Simulation summary

When a freestanding 1.28 nm thick membrane with (001) surface orientation, made of rhodium monosilicide (RhSi) (Pnma, No. 62) (16 atomic layers, both faces Si-terminated and cut 0.93 Å above the next Rh layer) is calculated with RPBE on rescaled r2SCAN geometries (remark: not checked against measurements), the excess energy over the bulk crystal (0 K) is 0.255 eV/atom and the excess energy per nominal surface area (0 K) is 1.87 J/m². We ran r2SCAN meta-GGA on a freestanding 0.81 nm thick membrane with (101) surface orientation, made of Al3 Hf1 (I4/mmm, No. 139) (D022 structure, 9 atomic layers, both faces Al-terminated and cut 0.90 Å above the next Al layer) (remark: not checked against measurements; partly reconstructed from the ideal cut) and found that its excess energy over the bulk crystal (0 K, surplus atoms referred to Al metal) is 0.403 eV/atom and its excess energy per nominal surface area (0 K, surplus atoms referred to Al metal) is 1.53 J/m².